Calculated properties

When a +7%-strained platinum (111) surface with adsorbed O atoms is calculated with RPA (GPAW), the differential O chemisorption energy (1/2 → 1 ML) is -0.75 eV. We ran r2SCAN (our DFT code, free layers: 2, k points: 12, layers: 4) on oxygen on a monolayer of Zr on Hf on Zr(0001) at -1.3% strain and found that its differential O chemisorption energy (1/2 → 1 ML) is -5.34 eV. We ran BEEF-vdW (Quantum ESPRESSO, free layers: 2, k points: 12, layers: 6) on O_ads on Ir/Rh(111) capped with one monolayer of Ru (strain = +2%) and found that its differential O chemisorption energy (1/2 → 1 ML) is -1.72 eV. When oxygen on a monolayer of Co on Ni(111) at -2% strain is calculated with HSE06 (VASP, free layers: 2, layers: 4), the differential O chemisorption energy (1/2 → 1 ML) is 0.28 eV.